Calculated properties

Calculations on P substituting for Te (site 1 of 3) in Ta<sub>2</sub>Mo<sub>2</sub>Se<sub>5</sub>Te<sub>3</sub> [P3m1, #156] (substitution level 1/9) with r2SCAN+rVV10 yield a lattice constant a of 3.452 Å, a lattice constant c of 26.84 Å, a mean distance from the doped site to its 3 nearest neighbours of 2.452 Å and a change in volume per atom of -1.024 %.
Calculations on Ta4MoWO12 [C2/m] with DFT-r2SCAN yield a density of 9.499 g/cm³, a mean distance to the nearest neighbour of 2.004 Å, a lattice constant a of 10.35 Å, a lattice constant b of 8.948 Å, a lattice constant c of 5.139 Å and a β of the conventional cell of 118.5 °.